First-principles data

IrO2 (P42/mnm), P substituting for O, 1 in 16 by SevenNet-0 (machine-learned potential) -> substitution energy 3.40 eV
byströmite (MgSb₂O₆), (100)-oriented surface, 9.5 Å thick layer by PBE -> electron affinity 6.58 eV
Co9S8 (Fm-3m), Mn substituting for Co (6-fold site), 1 in 18 by r2SCAN -> lattice constant a 9.705 Å, mean distance from the doped site to its 6 nearest neighbours 2.277 Å, change in volume per atom -0.406 %
C54 TiSi₂ (Fddd, #70), (001)-oriented surface, 4.2 Å thick layer by LDA -> density of states within about 0.2 eV of the Fermi level 0.756 states/eV per atom
BC8 Ge, substitutional antimony dopant, 3.12% Sb-doped by PBEsol (remark: doubtful) -> density of states within about 0.4 eV of the Fermi level 0.262 states/eV per atom
InAl₂B₃As₆ (Cm, #8) by r2SCAN -> hole mass (harmonic mean over directions) 0.187 m_e
ZrO₂ (Pnma, #62), (010)-oriented surface, 3.4 Å thick layer by PBE0@PBE -> electron affinity 1.65 eV [expt.: ZrO2 (phase not stated): electron affinity = 2.07 eV]
Sn₂NbS₆ (P-3m1, #164) by PBE (remark: doubtful: it includes the strain energy of another functional's geometry) -> formation energy -0.55 eV per atom